Calculations on RbCdGaBr6 [P312] with DFT (PBEsol) yield a formation enthalpy of -1.15 eV per atom. With CHGNet 0.3.0 (machine-learned potential), we obtain for F6LiRu [No. 149] (+2% biaxial strain in the (11-20) plane) a mean atomic volume of 13.2 A^3/atom. With rVV10, we obtain for MnTe4Ti [No. 164] (at 2 GPa) a mean atomic volume of 25.9 A^3/atom. With DFT (PBEsol), we obtain for CaCu2Pb2Sc [No. 164] (+0.5% biaxial strain in the (0001) plane) a lowest zone-center optical phonon frequency (negative if imaginary) of 60.56 cm-1. With vdW-DF-cx, we obtain for Sr2CdCu [R3m] a mean atomic volume of 33.1 A^3/atom. Calculations on Au2Si2Y [No. 139] with GAM yield a lowest zone-center optical phonon frequency (negative if imaginary) of 76.63 cm-1. With DFT (PBEsol), we obtain for AlGa2Ti [No. 139] a DOS within ~0.2 eV of EF of 0.405 states/eV per atom, an average electron speed at the Fermi level of 4.890 10⁵ m/s, a G_VRH of 86.76 GPa, a Young's modulus (Voigt–Reuss–Hill average) of 207.0 GPa, an elastic stiffness coefficient c11 of 210.3 GPa and an elastic stiffness coefficient c12 of 80.06 GPa. Calculations on orthorhombic Br3CsPb with HSE06 hybrid DFT yield a calculated minimum direct band gap of 3.869 eV. With r2SCAN meta-GGA, we obtain for Cu3Ni [No. 65] an intrinsic resistivity at 300 K of 2.9 micro-ohm cm. As measured, Cu0.75Ni0.25 (alloy, Fm-3m) has a resistivity of 30.6 μΩ cm (polycrystal, 293 K, annealed, nominal composition). With MACE-MPA-0 (machine-learned potential), we obtain for Sc2PO [R-3m] an elastic stiffness coefficient c44 of 73.21 GPa, a VRH Poisson's ratio of 0.303, a longitudinal sound velocity vl (polycrystalline) of 6.479 km/s, a transverse sound velocity vt of the polycrystalline aggregate of 3.443 km/s and a Debye temperature from elastic wave velocities of 466.1 K. With DFT (PBEsol), we obtain for NbPdTa [No. 129] an a-axis lattice constant of 3.276 Å, a c lattice constant of 9.256 Å, a density of 12.71 g/cc, a mean nearest-neighbour (NN) spacing of 2.727 Å and an average distance from Pd to its 14 nearest neighbors of 2.933 Å. With rigid-ion Morse (force field), we obtain for O4SiSn [No. 173] (remark: doubtful) a Debye temperature from elastic wave velocities of 359.5 K.